First-principles data

Calculations on the aqueous oxidation of the Si-H bond of Si(SiH3)2F-H (a cluster model of silicon) by peracetic acid (3 further explicit waters, etchant at 1 mol/L, multistep oxidation) with ωB97M-V/SMD//B3LYP-D4 (remark: this method missed its lab check) yield a free energy of activation ΔG$_{act}$ (25 °C, max. rise from reactants or any prior minimum) of 87.1 kJ mol⁻¹, a per-bond log10 TST rate (rate in s⁻¹) for 1 M etchant at T = 25 °C of -2.5 and a log_10 of the second-order transition-state theory rate constant per bond in M⁻¹ s⁻¹ (25 °C, dilute limit) of -2.5.
With scalar-relativistic r2SCAN, we obtain for a single gas-phase pair of neutral Si and Mn atoms (lab energies for Mn on stationary Si, classical scattering off the repulsive wall of the lowest electronic state found) (remark: not checked against measurements) a nuclear stopping cross-section ε$_n$ at an incident energy of 296 eV of 392 eV Å², a nuclear stopping cross-section ε$_n$ at an incident energy of 887 eV of 704 eV Å², a nuclear stopping cross-section ε$_n$ at an incident energy of 2956 eV of 1100 eV Å² and a nuclear stopping cross-section ε$_n$ at an incident energy of 8868 eV of 1500 eV Å².
With r2SCAN+rVV10, we obtain for the reaction SiH3(nBu) → SiH2(nBu)* + H* (SiH3(nBu) = butylsilane) on clean TiN(100) surface (supercell area of 1.16 nm²) a Bader charge of the reacting Ti atom at the transition state of 1.82 e, a Bader charge of the reacting Si atom at the transition state of 1.71 e and a Bader charge of the reacting H atom at the transition state of -0.49 e.
Calculations on the reaction Br* + H* → HBr(g) (recombinative desorption) at an atom of a step's edge and a top atom bonded to it (C-Br and Si-H) on otherwise H-covered 4H-SiC(0001) with bilayer steps (2.62 nm² cell) with RPBE//r2SCAN+rVV10 (remark: r2SCAN+rVV10 missed its lab check on barriers; a spin crossing wasn't calculated; a structure isn't fully relaxed; its electronic state is in doubt) yield a forward activation energy of 1.93 eV.
Calculations on an F atom (bonded to Al of the surface) of reacted HF (split into F (on Al) and H (on O)) on clean (0001)-oriented α-Al$_2$O$_3$ surface (surface coverage 0.73 nm⁻²) with r2SCAN on r2SCAN+rVV10 geometries (remark: other products may be lower) yield a Q$_{Bader}$ of F (ground state) of -0.86 e, a final-state partial charge on F from Bader analysis, including the charge of the core hole of 0.02 e and a change in adsorbate Bader electron population from the ground state to the core-hole state (overestimates electron transfer) of 0.12.
With rev-vdW-DF2, we obtain for dissociation of adsorbed H$_2$ into 2 adsorbed H atoms on Mo(111) (remark: this method missed its lab check) an E$_a$ from the adsorbed reactant of 0.10 eV and a transition-state energy referenced to the vapor-phase reactant of -0.12 eV.
With PBE0-D3(BJ)//ωB97X-D3(BJ), we obtain for the gas-phase dissociative electron attachment e⁻ + BCl3(NMe3) → BCl2(NMe3) + Cl⁻ (remark: not checked against measurements) a reaction threshold energy from thermochemistry at 0 K of 1.32 eV.
Calculations on the reaction Si-O + H2O → Si-OH + H-O of one molecule with one Si-O bond in amorphous SiO2 with one OH group to six Si (modelled as Si36O75H6) (at one 1.61 Å bond picked as typical, with the attacked Si bonded to 4 O, and the leaving O to 2 Si at an angle of 171° to the bond) with PBE0-D3(BJ) on r2SCAN+rVV10 geometries (remark: the same calculation in r2SCAN+rVV10 missed its lab check on reaction energies; the glass is a bond-switching model) yield a product-state energy with the free molecule plus empty glass as the zero of energy (negative = more stable) of -0.09 eV.